Computed values

Compound	Symmetry	Case	Theory	Remark	Result
gas-phase ion-pair formation e⁻ + NiCpF → NiF⁻ + Cp⁺ + e⁻	-	-	PBE0-D3(BJ)//ωB97X-D3(BJ)	not checked against measurements; a ground state's spin is unsure	0 K thermochemical limit for the reaction 10.43 eV
free-standing rhombohedral (R3) HfO<sub>2</sub>(111) slab with 5 cation layers	-	indexed on a 5.1 × 5.1 × 5.1 Å cell, with 4 H2O taken up on each face per 44 Å² cell, faces named by its polarization as cut	one-shot HSE06 on r2SCAN+rVV10 orbitals and geometries	the same calculation in r2SCAN+rVV10 missed its lab check; the film left that phase as it relaxed, and what it became depends on the search; rough, as the bare film leaves this phase	adsorption energy per H<sub>2</sub>O relative to the bare film (negative if favorable) -1.000 eV
bare Ir(111) slab	-	Cl atom (bonded to 3 Ir of the surface) of the adsorbed product of the step AlCl3 → AlCl2* + Cl*, adsorbate coverage of 0.98 per nm²	r2SCAN ΔSCF on r2SCAN+rVV10 geometries	not checked against measurements; the product may have lower forms	chemical shift of the chlorine 2p3/2 binding energy relative to chlorine bonded to aluminum in AlCl<sub>3</sub> vapour, corrected by adding the work function of the adsorbate-free surface -2.13 eV; Cl 2p3/2 CLS in the initial-state approximation, relative to Cl bonded to Al in gas-phase AlCl<sub>3</sub>, after addition of the adsorbate-free slab's work function 1.72 eV; final-state contribution to the Cl 2p3/2 core-level shift relative to Cl bonded to Al in gas-phase AlCl<sub>3</sub>, with the work function of the adsorbate-free surface added -3.85 eV
e + C<sub>2</sub>F<sub>5</sub>CN → CF<sub>3</sub> + CF<sub>2</sub>CN+ + 2e (dissociative ionization, gas phase)	-	parent molecule: pentafluoropropionitrile	B2GP-PLYP-D3(BJ)//ωB97X-D3(BJ)	this method's mean absolute error is over its lab check's limit	0 K thermochemical limit for the reaction 13.07 eV
β-Ga<sub>2</sub>O<sub>3</sub>	C2/m, no. 12	In replacing Ga, oct. Ga site, uncharged, defect conc. 1E20/cm³	PBEsol (partly with r2SCAN force constants) + T-matrix and Boltzmann transport	the same calculation in r2SCAN missed its lab check; the longest shear waves are probably too slow	average rate of phonon scattering by defects at 1 THz from bond-stiffness changes alone 0.079 ns⁻¹
atomic Cl adsorbed on bare GaN(10-10)	-	coverage 1.01 per nm²	ωB97M-V//r2SCAN+rVV10	not checked against measurements	adsorption energy, negative when adsorption is favourable -2.69 eV; adsorption energy with respect to 1/2 Cl<sub>2</sub>(g) -1.44 eV
bare W(110) slab	-	C atom (in C6H6N; bonded to N and 2 C, and to W of the surface) of the adsorbed product of the step aniline → NHPh* + H* (aniline dissociates at a bond to H), adsorbate coverage of 0.88 per nm²	RPBE ΔSCF on r2SCAN+rVV10 geometries	its lab check passed, but had no case like this; the product may have lower forms	C 1s core-level binding energy relative to E<sub>F</sub> (calibrated against one experimental peak) 285.34 eV
atomic F adsorbed on dried amorphous SiO2, with strained, exposed Si and 1.4 free OH per nm²	-	coverage 0.69 per nm²	ωB97M-V//r2SCAN+rVV10	the same calculation in r2SCAN+rVV10 missed its lab check; one small patch, and a learned potential made the glass; the surface is metastable, as it has a lower form	adsorption energy, negative when adsorption is favourable -2.58 eV; adsorption energy with respect to 1/2 F<sub>2</sub>(g) -1.77 eV